Simulation summary

At the DFT (r2SCAN) level, DyNa₃S₆Tb₂ (space group C2/m, #12) shows an effective electron mass in the b direction of 0.48 mₑ, a m_e* along a of 0.49 mₑ and an effective mass of electrons along the ab-plane normal of 0.71 mₑ.

At the r²SCAN+U+rVV10 level, NaMo6Cl13 (space group P-1) shows an elastic tensor component C45 of -2.7 GPa, an elastic tensor component C46 of 0.7 GPa and an elastic tensor component C56 of -1.1 GPa.

According to r²SCAN + spin-orbit coupling, CISr (space group C2/m, #12) has a valence-band spin splitting Δ_v of 0.00 meV, a coefficient α of the SOC-induced valence-band spin splitting of 0.00 eV Å, a conduction-band spin splitting of 0.00 meV and a spin-splitting coefficient α_CB of 0.00 eV Å.

At the DFT (r2SCAN) level, La2Pt8B (space group Amm2) shows a N_5d(E_F) of La in states/(eV·La atom) of 0.17, a N_4f(E_F) of La in states/(eV·La atom) of 0.028, a N_5d(E_F) of Pt in states/(eV·Pt atom) of 0.28 and a N_2p(E_F) of B in states/(eV·B atom) of 0.15.

At the DFT (r2SCAN) level, CaCuY₂ (space group P4/mmm, #123) shows an enthalpy of formation of -0.04 eV atom⁻¹.

At the DFT (r2SCAN) level, Ba₂PtSn (space group P2₁/m, #11) shows a N_5d(E_F) of Ba in states/(eV·Ba atom) of 0.12, a N_5d(E_F) of Pt in states/(eV·Pt atom) of 0.017, a N_5s(E_F) of Sn in states/(eV·Sn atom) of 0.009 and a N_5p(E_F) of Sn in states/(eV·Sn atom) of 0.058.

According to r²SCAN+rVV10, As₄EuNa₅Ta (space group Cc, #9) has a magnetic polarization J of 0.29 T.

At the DFT (r2SCAN) level, Au₂La₃Sn₂ (space group C2/m, #12) shows an avg. Bader vol. (La) of 24.6 Å³, an avg. Bader vol. (Au) of 28.2 Å³ and an avg. Bader vol. (Sn) of 36.9 Å³.

According to DFT (r2SCAN), Fe₁₁VY (space group Imm2, #44) has an enthalpy of formation of -0.03 eV atom⁻¹.

According to r²SCAN+rVV10 shifted to the HSE06 gap, C12H14N4O4Zn (space group C2/c) has a zero-frequency electronic refractive index of 1.63, an electronic dielectric constant of 2.66, a refractive index at a wavelength of 589 nm of 1.65, a Δn (long-wavelength limit) of 0.154, a birefringence at a wavelength of 589 nm of 0.164 and an Abbe number V_d of 42.

At the DFT (r2SCAN) level, Al₃Ge₂Mg₃Pt (space group P6̄2m, #189) shows a shear modulus μ of 49.3 GPa, an elastic modulus of 125 GPa, a Poisson's ratio ν of 0.27, a D_calc of 5.21 g/cm^3, a bulk modulus −V(∂P/∂V) of 89.0 GPa and a universal anisotropy of 0.02.

According to DFT (r2SCAN), MnS₂Sr (space group P2₁/c, #14) has an elastic tensor component C11 of 104 GPa, an elastic tensor component C12 of 29.2 GPa, an elastic tensor component C13 of 38.9 GPa, an elastic tensor component C22 of 69.0 GPa, an elastic tensor component C23 of 33.5 GPa and an elastic tensor component C33 of 111 GPa.

According to DFT (r2SCAN), Ca₄PdSr (space group Immm, #71) has an absolute value of eQV_zz/h at the palladium nucleus of 128 MHz and a maximum palladium nuclear quadrupole resonance (NQR) frequency of 36.6 MHz.

According to DFT (r2SCAN), Cr₂GaMo (space group P4₂/mmc, #131) has a Mo 4d electron count per atom (filled states) of 5.4, a band center ε_4d − E_F of occupied Mo states of -2.61 eV, a Cr 3d electron count per atom (filled states) of 5.0, a band center ε_3d − E_F of occupied Cr states of -2.09 eV, a Ga 4s electron count per atom (filled states) of 1.1 and a band center ε_4s − E_F of occupied Ga states of -7.58 eV.

According to DFT (r2SCAN), Ba2SnIr3O12 (space group C2) has a magnetic moment per atom of 0.00 μB per atom.

At the r²SCAN+rVV10 level, Rb2KInSb2 (space group Ibam) shows a calculated direct band gap with SOC of 1.05 eV.

At the DFT (r2SCAN) level, PtRhTa₆ (space group Pm3̄, #200) shows an absorptive part of the interband relative permittivity at 0.5 eV of 93, an absorptive part of the interband relative permittivity at 0.75 eV of 66, an absorptive part of the interband relative permittivity at 1 eV of 48, an absorptive part of the interband relative permittivity at 1.25 eV of 43, an absorptive part of the interband relative permittivity at 1.5 eV of 42 and an absorptive part of the interband relative permittivity at 2 eV of 37.

At the DFT (r2SCAN) level, IrScSn (space group P6₃/mmc, #194) shows a N_3d(E_F) of Sc in states/(eV·Sc atom) of 0.39, a N_5d(E_F) of Ir in states/(eV·Ir atom) of 0.41, a N_5s(E_F) of Sn in states/(eV·Sn atom) of 0.020 and a N_5p(E_F) of Sn in states/(eV·Sn atom) of 0.26.

At the r²SCAN+U level, quadruple perovskite TmCu3Fe4O12 (space group Im-3) shows a spacing between the uppermost valence band and the next one of like spin of 0.00 eV.

At the r²SCAN shifted to the HSE06 gap level, Ga2AsS4 (space group P4/nnc) shows a refractive index perpendicular to the c axis at 589 nm of 3.07 and an index of refraction along c at a wavelength of 589 nm of 2.71.

According to r²SCAN+U+rVV10 shifted to the HSE06 gap, Br₄CrLi (space group P2/m, #10) has a zero-frequency electronic refractive index of 2.09, an electronic dielectric constant of 4.37, a refractive index at a wavelength of 589 nm of 2.22, a Δn (long-wavelength limit) of 0.064, a birefringence at a wavelength of 589 nm of 0.071 and a direct absorption edge (α = 1 μm⁻¹) of 2.84 eV.

According to DFT (r2SCAN), Ag₃In₄La₂Zn (space group P4̄m2, #115) has an unscreened Drude plasma frequency ħω_p of 4.64 eV, a lowest principal unscreened plasma frequency of 3.99 eV, a lowest plasmon energy ħω_pl of 11.04 eV, a negative of the ratio of the real to the imaginary part of the permittivity at 633 nm of 0.35, a solar energy absorption of an opaque layer of 40 % and a T_lum (film thickness 10 nm) of 34 %.

According to DFT (r2SCAN), V9S8 (space group P1) has a ratio of bulk to shear moduli (K/G) of 1.35, a longitudinal speed of sound of 5.53 km s⁻¹, a shear-wave speed c_s of 3.37 km s⁻¹, a mean sound speed of 3.73 km s⁻¹, a Debye temperature T_D of 436 K and a lower limit of lattice thermal conductivity of 1.1 W m⁻¹ K⁻¹.

At the DFT (r2SCAN) level, Co₄Ge₄Ti₃ (space group Immm, #71) shows an enthalpy of formation of -0.44 eV atom⁻¹.

According to r²SCAN+U+rVV10, C₆H₁₃Cl₂Fe₂NO₁₁ (space group Cc, #9) has an effective valence band density of states (300 K) of 4.6e+20 cm⁻³, a spacing between the uppermost valence band and the next one of like spin of 0.00 eV and an absolute energy difference between the majority- and minority-spin VBMs of 0.05 eV.

According to DFT (r2SCAN), Ga₅Sr₂Zn (space group Cmcm, #63) has a mean ε2 over 800–2500 nm (interband only, no Drude term) of 28.

According to r²SCAN+rVV10, AlBi₃Se₆ (space group Cmc2₁, #36) has an EFG tensor eigenvalue V_zz for Al of -1.12 ×10²¹ V/m², an aluminum electric field gradient (EFG) asymmetry parameter of 0.04, an absolute value of eQV_zz/h at the aluminum nucleus of 3.96 MHz and a maximum aluminum nuclear quadrupole resonance (NQR) frequency of 1.19 MHz.

According to r²SCAN+rVV10, PaSe₄Tm (space group C2/m, #12) has an average volume per atom of 29.5 Å³ per atom.

At the DFT (r2SCAN) level, MnTi₂ (space group I4/mcm, #140) shows a magnetic moment per atom of 0.17 μB per atom.

At the r²SCAN+rVV10 level, Cu₂ILa₂ (space group P6̄m2, #187) shows an average volume per atom of 27.1 Å³ per atom.

At the hybrid DFT (HSE06) level, K₂Rb₂Sb₂Zn (space group R3̄m, #166) shows a calculated E_g of 1.44 eV.

At the r²SCAN+rVV10 level, GaSe₄Y₆ (space group Cmcm, #63) shows a closest Y–Se contact distance of 2.79 Å and a closest Y–Ga contact distance of 2.94 Å.